Computed values

A Ga atom (bonded to 4 O at 1.84 to 1.88 Å) in low-density a-InGaZnO4 model with ρ = 5.53 g·cm⁻³ (defect-free, melt-quenched sample 5) was studied in HSE06 on r2SCAN geometries (remark: such values missed their lab check; a learned potential made the glass), where its ⁷¹Ga C_Q equals 13.1 MHz.